Calculated properties

[r²SCAN+rVV10] C11H16O2 (space group P21): carbon 2p occupation number per atom = 2.9, DOS-weighted average of E − E_VBM over occupied C 2p states = -4.02 eV, hydrogen 1s occupation number per atom = 0.7, DOS-weighted average of E − E_VBM over occupied H 1s states = -4.76 eV, oxygen 2p occupation number per atom = 4.8, DOS-weighted average of E − E_VBM over occupied O 2p states = -3.38 eV
[r²SCAN] Ir3CrY2 (space group R-3m): net magnetic moment μ = 0.00 μB/atom